Computed values

* reaction Rh(hfac)(CO)2* → Rh(CO)2* + hfac* on Rh(111) precovered with 5.7 NH per nm², 1.57 nm² cell, hfac: hexafluoroacetylacetonate: rev-vdW-DF2 (remark: the barrier may be too high, as the path starts above the reactants' lowest state) r(Rh···O) of the scissile bond in the transition structure 2.56 Å, absolute value of the transition-state imaginary frequency, frozen slab 84 cm-1, total net Bader charge of the adsorbed species in the TS geometry -1.03 e, ZPVE correction to the forward barrier height -0.09 eV